First-principles data

[PBEsol] CoNi2PtTi2Zn2 (space group C222): theoretical band gap = 0.00 eV
[HSE06] Hf3MgO4 (space group Pm-3m): theoretical band gap = 0.00 eV
[SCAN0] Ag2BrCs3 (space group P4/mmm), at the lattice parameters of Cs3Ag2I: theoretical smallest direct gap = 2.238 eV
[r2SCAN+D3(BJ)] CdIn2SnO6 (space group R3): static permittivity = 11.8
[PBEsol] BaOSeZn (space group P6_3mc), at the lattice parameters of BaZnOS: lowest optical phonon at the zone centre (negative if imaginary) = 55.45 cm⁻¹, mean electronic relative permittivity = 5.681, long-wavelength refractive index (mean over directions) = 2.384, birefringence (extraordinary less ordinary index) = -0.284
[PBEsol] Ca2Cu2SiGe (space group P-6m2): density of states within about 0.2 eV of the Fermi level = 0.804 states/eV per atom
[r2SCAN] Ti3Zn6Si2Ge (space group C2/m): density of states within about 0.4 eV of the Fermi level = 0.321 states/eV per atom, highest zone-centre vibration of the computed cell = 343.1 cm⁻¹, energy of mixing from TiZn2Si and TiZn2Ge in the P4/mmm structure = 1.301 meV/atom
[vdW-DF3-opt1] AuO6ScSr2 (space group Fm-3m) (remark: doubtful): hole mass (harmonic mean over directions) = 2.273 m_e
[SOGGA11] AgIn2AsS2 (space group I-4m2): mean electron mass = 0.11 electron masses
[PBEsol] CoInMg2Zn2 (space group C2/m): volume = 16.4 Å³ per atom
[HSE06] ordered In0.5Al1.5NAs (space group P3m1), biaxially strained by +0.5% in the (11-20) plane: theoretical band gap = 0.00 eV
[LDA] Hf2VS2Se4 (space group P3m1) (remark: doubtful: it includes the strain energy of another functional's geometry): energy of formation = -1.16 eV per atom
[LDA] CsNO2 (space group Cm): lowest optical phonon at the zone centre (negative if imaginary) = 57.17 cm⁻¹
[rVV10] FPS3Se2 (space group P1) (remark: without LO-TO splitting): top optical phonon = 632 cm⁻¹
[CHGNet 0.3.0 (machine-learned potential)] MgO5Ta2 (space group Cmcm) (remark: doubtful: it relaxed to a cell whose proportions differ from the given one's by over 8%): volume = 14.0 Å³ per atom
[HSE06] L21 MgNi2Sb (remark: without LO-TO splitting): top optical phonon = 280 cm⁻¹
[PET-MAD-S 1.6 (machine-learned potential)] AlTa3Zr2 (space group Cmmm): shear modulus (Hill average) = 49.43 GPa, Young's modulus (Hill average) = 131.2 GPa, highest zone-centre vibration of the computed cell = 312.4 cm⁻¹, Poisson's ratio (Hill average) = 0.327, longitudinal speed of sound in a polycrystal = 4.198 km/s, transverse speed of sound in a polycrystal = 2.130 km/s
[PET-OMAD-S (machine-learned potential)] Br2Hf2HgI2 (space group C2/m): volume = 31.0 Å³ per atom
[r2SCAN] AsGa2InNSb (space group P1): theoretical band gap = 0.00 eV
[PBEsol] Au2CdSr (space group R-3m): volume = 24.2 Å³ per atom
[DD-r2SCANH] wurtzite OZn (space group P6_3mc): theoretical smallest direct gap = 3.345 eV [experimental value: band gap = 3.3 eV (hexagonal)]
[PBEsol] Ba2CdAl2O6 (space group C2/m) (remark: without LO-TO splitting): top optical phonon = 900 cm⁻¹
[PBE0] CaH6Mg2 (space group P4/mmm): volume = 11.8 Å³ per atom
[SevenNet-l3i5+D3(BJ) (machine-learned potential)] Bi2Mg2Sr (space group I4/mmm), +2% biaxial (001) strain at constant perpendicular cell length (remark: without LO-TO splitting): top optical phonon = 210 cm⁻¹
[HSE06] O5Sb2 (space group Fdd2): theoretical smallest direct gap = 2.842 eV
[HSEsol] CuTiZr4 (space group P4/mmm): density of states within about 0.2 eV of the Fermi level = 0.871 states/eV per atom
[MACE-MPA-0 (machine-learned potential)] MgSn2Y (space group P4/mmm): lowest optical phonon at the zone centre (negative if imaginary) = 76.26 cm⁻¹
[optB88-vdW] CSiV2 (space group Pmn2_1), at the lattice parameters of Mo2CSi: theoretical band gap = 0.00 eV
[HSE06] LuNbS4 (space group C2/c): theoretical band gap = 0.85 eV
[HSE06] CrRh (space group Pmma), pressure: 4 GPa: theoretical band gap = 0.00 eV
[HSEsol] ordered AlP0.4As0.4Sb0.2 (space group R3m): theoretical smallest direct gap = 1.472 eV
[TM] AlB4P5 (space group R3m): theoretical band gap = 0.00 eV